Within MACE-MPA-0 (machine-learned potential), WPt₂ [Immm] is found to have a formation energy of -0.35 eV per atom.
Within PBEsol, ordered Mg₀.₃₇₅Zn₀.₆₂₅O [Pm] (Pm ordering, 42% unlike pairs) is found to have a formation energy of -1.95 eV per atom.